* FePd5 [Cmmm]: DFT (r2SCAN) elongation of the equilibrium shape 1.01, flatness of the equilibrium shape 1.06, mean surface energy of the equilibrium shape 1.657 J/m², formation energy of a 5 nm particle 0.058 eV per atom, sphericity of the equilibrium shape 0.94
* MoGe [P213]: r²SCAN+rVV10 elongation of the equilibrium shape 1, flatness of the equilibrium shape 1, share of the equilibrium shape on its main form of face 45 %, mean surface energy of the equilibrium shape 2.077 J/m², formation energy of a 5 nm particle 0.144 eV per atom, sphericity of the equilibrium shape 0.96
* Pd6Se [Pnma]: DFT (r2SCAN) (remark: with most of the surface rearranged) elongation of the equilibrium shape 1.11, flatness of the equilibrium shape 1.09
* HfTi2C [Cmmm]: DFT (r2SCAN) (remark: with most of the surface rearranged) elongation of the equilibrium shape 1.07, flatness of the equilibrium shape 1.07, share of the equilibrium shape on its main form of face 19 %, mean surface energy of the equilibrium shape 2.153 J/m², formation energy of a 5 nm particle -0.232 eV per atom, sphericity of the equilibrium shape 0.94
* SrGaGe [P63/mmc]: DFT (r2SCAN) elongation of the equilibrium shape 1, flatness of the equilibrium shape 1, mean surface energy of the equilibrium shape 0.59 J/m², formation energy of a 5 nm particle -0.512 eV per atom, sphericity of the equilibrium shape 0.89, share of the equilibrium shape on {0001} 0.7 %
* Na5SnBi4 [P4/mmm]: r²SCAN+rVV10 elongation of the equilibrium shape 1.31, flatness of the equilibrium shape 1, mean surface energy of the equilibrium shape 0.43 J/m², formation energy of a 5 nm particle -0.251 eV per atom, sphericity of the equilibrium shape 0.92
* LiRuSn4 [I4/mcm]: r²SCAN+rVV10 elongation of the equilibrium shape 1, flatness of the equilibrium shape 1.27, share of the equilibrium shape on its main form of face 19 %, mean surface energy of the equilibrium shape 1.05 J/m², formation energy of a 5 nm particle -0.094 eV per atom, sphericity of the equilibrium shape 0.97
* bismuth monotelluride (BiTe) [P-3m1]: r²SCAN+D4 elongation of the equilibrium shape 1, flatness of the equilibrium shape 3.27, share of the equilibrium shape on its main form of face 60 %, mean surface energy of the equilibrium shape 0.25 J/m², formation energy of a 5 nm particle -0.135 eV per atom, sphericity of the equilibrium shape 0.73
* barium monouranate (BaUO4) [Pbcm]: DFT (r2SCAN) elongation of the equilibrium shape 1.05, flatness of the equilibrium shape 1.08, share of the equilibrium shape on its main form of face 53 %, mean surface energy of the equilibrium shape 0.80 J/m², formation energy of a 5 nm particle -3.333 eV per atom, sphericity of the equilibrium shape 0.88
* Hg2TeSe [R3m]: r²SCAN+rVV10 elongation of the equilibrium shape 1.09, flatness of the equilibrium shape 1, share of the equilibrium shape on its main form of face 51 %, mean surface energy of the equilibrium shape 0.26 J/m², formation energy of a 5 nm particle -0.112 eV per atom, sphericity of the equilibrium shape 0.92
* TaSe4 [P4/mcc]: r²SCAN+rVV10 elongation of the equilibrium shape 2.11, flatness of the equilibrium shape 1, share of the equilibrium shape on its main form of face 41 %, mean surface energy of the equilibrium shape 0.27 J/m², formation energy of a 5 nm particle -0.516 eV per atom, sphericity of the equilibrium shape 0.87
* HfNb2Mo [Immm]: DFT (r2SCAN) elongation of the equilibrium shape 1.02, flatness of the equilibrium shape 1.01, mean surface energy of the equilibrium shape 2.31 J/m², formation energy of a 5 nm particle 0.277 eV per atom, sphericity of the equilibrium shape 0.95
* Sc4GeTe3 [Cmmm]: r²SCAN+rVV10 elongation of the equilibrium shape 1.05, flatness of the equilibrium shape 1.01, share of the equilibrium shape on its main form of face 67 %, mean surface energy of the equilibrium shape 0.665 J/m², formation energy of a 5 nm particle -1.141 eV per atom, sphericity of the equilibrium shape 0.81
* Ti4TaC4 [I4/m]: DFT (r2SCAN) elongation of the equilibrium shape 1, flatness of the equilibrium shape 1.14, share of the equilibrium shape on its main form of face 63 %, mean surface energy of the equilibrium shape 2.04 J/m², formation energy of a 5 nm particle -0.681 eV per atom, sphericity of the equilibrium shape 0.82
* Ti5Si3C [P63/mcm]: DFT (r2SCAN) elongation of the equilibrium shape 1, flatness of the equilibrium shape 1.04, share of the equilibrium shape on its main form of face 33.3 %, mean surface energy of the equilibrium shape 2.21 J/m², formation energy of a 5 nm particle -0.634 eV per atom, sphericity of the equilibrium shape 0.96
* Ba4HfO6 [R-3c]: r²SCAN+rVV10 elongation of the equilibrium shape 1.317, flatness of the equilibrium shape 1, share of the equilibrium shape on its main form of face 42 %, mean surface energy of the equilibrium shape 0.91 J/m², formation energy of a 5 nm particle -3.062 eV per atom, sphericity of the equilibrium shape 0.94
* TiP-type ZrAs [P63/mmc]: DFT (r2SCAN) elongation of the equilibrium shape 1.22, flatness of the equilibrium shape 1, share of the equilibrium shape on its main form of face 50 %, mean surface energy of the equilibrium shape 1.28 J/m², formation energy of a 5 nm particle -1.121 eV per atom, sphericity of the equilibrium shape 0.93
* BaPdF4 [I4/mcm]: DFT (r2SCAN) elongation of the equilibrium shape 1, flatness of the equilibrium shape 1.483, share of the equilibrium shape on its main form of face 47 %, mean surface energy of the equilibrium shape 0.38 J/m², formation energy of a 5 nm particle -2.760 eV per atom
* tungsten hemicarbide (W2C) [P-31m]: DFT (r2SCAN) elongation of the equilibrium shape 1.06, flatness of the equilibrium shape 1, share of the equilibrium shape on its main form of face 56 %, mean surface energy of the equilibrium shape 2.72 J/m², formation energy of a 5 nm particle 0.283 eV per atom, sphericity of the equilibrium shape 0.93
* La2O [P4/mmm]: DFT (r2SCAN) elongation of the equilibrium shape 1.11, flatness of the equilibrium shape 1, share of the equilibrium shape on its main form of face 32 %, mean surface energy of the equilibrium shape 0.78 J/m², formation energy of a 5 nm particle -1.863 eV per atom, sphericity of the equilibrium shape 0.94
* strontium dioxide (SrO2) [I4/mmm]: DFT (r2SCAN) elongation of the equilibrium shape 1, flatness of the equilibrium shape 1.96, share of the equilibrium shape on its main form of face 51 %, mean surface energy of the equilibrium shape 0.47 J/m², formation energy of a 5 nm particle -2.023 eV per atom, sphericity of the equilibrium shape 0.76
* Ca2Pt2In [C2/c]: r²SCAN+rVV10 elongation of the equilibrium shape 1.12, flatness of the equilibrium shape 1.01, share of the equilibrium shape on its main form of face 17 %, mean surface energy of the equilibrium shape 1.17 J/m², formation energy of a 5 nm particle -0.753 eV per atom, sphericity of the equilibrium shape 0.96
* Y3Cu9Al2 [Immm]: r²SCAN+rVV10 elongation of the equilibrium shape 1.05, flatness of the equilibrium shape 1.023, share of the equilibrium shape on its main form of face 36 %, mean surface energy of the equilibrium shape 1.62 J/m², formation energy of a 5 nm particle -0.076 eV per atom, sphericity of the equilibrium shape 0.96
* Rb2Li2ZrSe4 [C222]: r²SCAN+rVV10 elongation of the equilibrium shape 1.06, flatness of the equilibrium shape 1.25, share of the equilibrium shape on its main form of face 37 %, mean surface energy of the equilibrium shape 0.36 J/m², formation energy of a 5 nm particle -1.409 eV per atom, sphericity of the equilibrium shape 0.885
* Mn5Co3 [Cmmm]: r²SCAN+rVV10 elongation of the equilibrium shape 1.01, flatness of the equilibrium shape 1.003, mean surface energy of the equilibrium shape 2.63 J/m², formation energy of a 5 nm particle 0.074 eV per atom, sphericity of the equilibrium shape 0.96
* Ca2Pt2Zn [Immm]: r²SCAN+rVV10 elongation of the equilibrium shape 1.09, flatness of the equilibrium shape 1.15, share of the equilibrium shape on its main form of face 42 %, mean surface energy of the equilibrium shape 1.183 J/m², formation energy of a 5 nm particle -0.723 eV per atom, sphericity of the equilibrium shape 0.95
* Sr3Ga2 [C2/c]: r²SCAN+rVV10 elongation of the equilibrium shape 1.13, flatness of the equilibrium shape 1.07, share of the equilibrium shape on its main form of face 30 %, mean surface energy of the equilibrium shape 0.65 J/m², formation energy of a 5 nm particle -0.228 eV per atom, sphericity of the equilibrium shape 0.94
* hafnium(IV) silicate (HfSiO4) [I41/amd]: DFT (r2SCAN) elongation of the equilibrium shape 1.42, flatness of the equilibrium shape 1, share of the equilibrium shape on its main form of face 53 %, mean surface energy of the equilibrium shape 1.41 J/m², formation energy of a 5 nm particle -3.324 eV per atom, sphericity of the equilibrium shape 0.90
* stannite Cu2CdGeTe4: r²SCAN+rVV10 elongation of the equilibrium shape 1, flatness of the equilibrium shape 1.14, mean surface energy of the equilibrium shape 0.51 J/m², formation energy of a 5 nm particle -0.086 eV per atom, sphericity of the equilibrium shape 0.95, share of the equilibrium shape on {001} 13.1 %
* tantalum monosulfide (TaS) [P-6m2]: DFT (r2SCAN) (remark: with most of the surface rearranged) elongation of the equilibrium shape 1, flatness of the equilibrium shape 1.08, share of the equilibrium shape on its main form of face 72 %, mean surface energy of the equilibrium shape 0.681 J/m², formation energy of a 5 nm particle -0.716 eV per atom, sphericity of the equilibrium shape 0.93
* BiScO4 [P2/c]: DFT (r2SCAN) elongation of the equilibrium shape 1.01, flatness of the equilibrium shape 1.14, share of the equilibrium shape on its main form of face 26 %, mean surface energy of the equilibrium shape 1.086 J/m², formation energy of a 5 nm particle -2.027 eV per atom, sphericity of the equilibrium shape 0.93
* HgIn [R-3m]: r²SCAN+rVV10 elongation of the equilibrium shape 1.18, flatness of the equilibrium shape 1, share of the equilibrium shape on its main form of face 36 %, mean surface energy of the equilibrium shape 0.57 J/m², formation energy of a 5 nm particle 0.085 eV per atom, sphericity of the equilibrium shape 0.95